Calculated properties

Calculations on Ca<sub>4</sub>Cu<sub>2</sub>Ga<sub>3</sub> (C2/m) with r2SCAN yield a mean Bader basin volume (Ca) of 18.7 Å³, a mean Bader basin volume (Cu) of 22.9 Å³ and a mean Bader basin volume (Ga) of 30.0 Å³.

Calculations on CsF<sub>5</sub>PdZn (Imma) with r2SCAN yield a mean Bader basin volume (Cs) of 34.6 Å³, a mean Bader basin volume (Zn) of 8.5 Å³, a mean Bader basin volume (Pd) of 17.5 Å³ and a mean Bader basin volume (F) of 14.0 Å³.

Calculations on CeRh3B2 (P6/mmm) with r2SCAN yield a mean Bader basin volume (Ce) of 17.9 Å³, a mean Bader basin volume (Rh) of 15.5 Å³ and a mean Bader basin volume (B) of 7.8 Å³.

With r2SCAN, we obtain for AgLaZn (Imm2) a mean Bader basin volume (La) of 23.9 Å³, a mean Bader basin volume (Ag) of 25.1 Å³ and a mean Bader basin volume (Zn) of 20.8 Å³.